Crystal; Case; Method; Remark; O 1s BE shift (initial state only) vs. mean O BE of the defect-free film [eV]; O 1s binding energy shift without final-state effects, relative to the same atom in the absence of the defect [eV]
a-InGaZnO (In:Ga:Zn = 3:1:1); "O atom (bonded to 2 In and 1 Ga; 3.56 Å from the defect) at an O vacancy (charge 0; the missing O was bonded to 3 In and 1 Zn; nearest metals In at 1.8 Å, In at 2.1 Å, Zn at 2.4 Å, In at 2.4 Å and Ga at 2.9 Å)"; r²SCAN; "not checked against measurements; a learned potential made the glass; with the core hole its sign may differ"; -0.23; 0.06
amorphous ternary oxide containing indium and zinc in a mole ratio of 1 to 5; "O atom (bonded to 4 Zn; 3.21 Å from the defect) at interstitial H (charge +1; as a hydroxyl; nearest metals Zn at 2.4 Å, Zn at 2.5 Å, Zn at 2.5 Å, Zn at 2.6 Å and Zn at 2.6 Å)"; r²SCAN; "not checked against measurements; a learned potential made the glass; includes a lasting rearrangement of the glass; without the cell's charged background, about 0.2 eV higher per unit of positive charge; with the core hole its sign may differ"; 0.41; 0.21
amorphous In-Ga-Zn oxide (In:Ga:Zn = 2:1:3); "O atom (bonded to 2 In and 2 Zn; 2.86 Å from the defect) at an O vacancy (charge +2; the missing O was bonded to 2 In and 1 Zn; nearest metals Zn at 2.4 Å, Zn at 2.6 Å, In at 2.7 Å, In at 3.0 Å and In at 3.1 Å)"; r²SCAN; "not checked against measurements; a learned potential made the glass; without the cell's charged background, about 0.2 eV higher per unit of positive charge; with the core hole its sign may differ"; 0.59; 0.25
InGaZnO4 quenched into the amorphous state at 270 K ps⁻¹; "O atom (bonded to 2 Ga and 1 Zn; 2.90 Å from the defect) at an O vacancy with one H 2.1 Å away (charge -1; as H on metal; the missing O was bonded to 1 Ga and 3 Zn; the metals nearest to the vacant site are Ga at 1.7 Å, Zn at 1.8 Å, Zn at 2.0 Å, Zn at 2.6 Å and Zn at 2.7 Å)"; r²SCAN; "not checked against measurements; a learned potential made the glass; it may ionize in a larger cell; metals trap two of the electrons, and in HSE06 such forms are almost never as stable as charge +1; includes a lasting rearrangement of the glass; without the cell's charged background, about 0.2 eV higher per unit of positive charge; with the core hole its sign may differ"; -0.01; 0.06
a-InGaZnO (In:Ga:Zn = 4:1:1); "O atom (bonded to 3 In and 1 Zn; 3.64 Å from the defect) at an O vacancy (charge +2; the missing O was bonded to 4 In; nearest metals In at 2.2 Å, In at 2.5 Å, In at 2.5 Å, In at 2.6 Å and In at 3.1 Å)"; r²SCAN; "not checked against measurements; a learned potential made the glass; without the cell's charged background, about 0.2 eV higher per unit of positive charge; with the core hole its sign may differ"; 0.20; 0.29
amorphous ternary oxide containing indium and zinc in a mole ratio of 1 to 2; "O atom (neighbours Zn at 1.98 Å (which has 4 O), Zn at 2.09 Å (4 O), In at 2.10 Å (4 O), Zn at 2.13 Å (3 O); 2.38 Å from the defect) at an O vacancy with one H 2.5 Å away (charge -1; as H on metal; the missing O was bonded to 1 In and 3 Zn; the metals nearest to the vacant site are In at 1.6 Å, Zn at 1.8 Å, Zn at 1.8 Å, Zn at 2.1 Å and In at 3.4 Å)"; r²SCAN; "not checked against measurements; a learned potential made the glass; it may ionize in a larger cell; metals trap two of the electrons, and in HSE06 such forms are almost never as stable as charge +1; without the cell's charged background, about 0.2 eV higher per unit of positive charge; with the core hole its sign may differ"; 0.28; 0.31
amorphous In-Ga-Zn oxide (In:Ga:Zn = 2:3:1); "O atom (bonded to 1 In and 2 Ga; 3.10 Å from the defect) at an O vacancy (charge 0; the missing O was bonded to 1 In and 2 Ga; nearest metals Ga at 1.5 Å, In at 1.9 Å, Ga at 2.4 Å, Ga at 3.3 Å and Ga at 3.7 Å)"; r²SCAN; "not checked against measurements; a learned potential made the glass; with the core hole its sign may differ"; -0.01; -0.03
amorphous Ga-Zn oxide (Ga:Zn = 5:1); "O atom (bonded to 2 Ga and 1 Zn; 2.49 Å from the defect) at an O vacancy holding two H (charge 0; as two H on metals; the missing O was bonded to 3 Ga; nearest metals Ga at 1.7 Å, Ga at 1.9 Å, Ga at 2.3 Å, Ga at 3.3 Å and Ga at 3.4 Å)"; r²SCAN; "not checked against measurements; a learned potential made the glass; with the core hole its sign may differ"; 0.49; -0.09
Ga2O3 in the amorphous phase; "O atom (bonded to 3 Ga; to 4 Ga without the defect; 3.41 Å from the defect) at interstitial H (charge -1; as a hydroxyl; nearest metals Ga at 2.5 Å, Ga at 2.5 Å, Ga at 2.7 Å, Ga at 2.9 Å and Ga at 3.1 Å)"; r²SCAN; "not checked against measurements; a learned potential made the glass; metals trap two of the electrons; without the cell's charged background, about 0.2 eV higher per unit of positive charge; with the core hole its sign may differ"; 0.46; 0.35
amorphous ternary oxide containing gallium and zinc in a mole ratio of 1 to 2; "O atom (bonded to 4 Zn; 3.60 Å from the defect) at interstitial H (charge +1; as a hydroxyl; nearest metals Zn at 2.3 Å, Zn at 2.4 Å, Ga at 2.5 Å, Zn at 2.5 Å and Zn at 2.5 Å)"; r²SCAN; "not checked against measurements; a learned potential made the glass; without the cell's charged background, about 0.2 eV higher per unit of positive charge; with the core hole its sign may differ"; 0.89; 0.13
a-InGaZnO (In:Ga:Zn = 3:2:1); "O atom (bonded to 3 In and 1 Ga; 3.64 Å from the defect) at an O vacancy (charge +2; the missing O was bonded to 3 In and 1 Ga; nearest metals In at 2.3 Å, In at 2.4 Å, Ga at 2.4 Å, In at 2.5 Å and Ga at 3.7 Å)"; r²SCAN; "not checked against measurements; a learned potential made the glass; without the cell's charged background, about 0.2 eV higher per unit of positive charge; with the core hole its sign may differ"; 0.55; 0.18
amorphous ternary oxide containing indium and zinc in a mole ratio of 1 to 1; "O atom (bonded to 3 In and 1 Zn; 3.54 Å from the defect) at interstitial H (charge -1; as a hydroxyl; nearest metals Zn at 2.3 Å, Zn at 2.5 Å, In at 2.8 Å, Zn at 3.3 Å and In at 3.3 Å)"; r²SCAN; "not checked against measurements; a learned potential made the glass; it may ionize in a larger cell; metals trap two of the electrons, and in HSE06 such forms are almost never as stable as charge +1; without the cell's charged background, about 0.2 eV higher per unit of positive charge; with the core hole its sign may differ"; 0.20; -0.06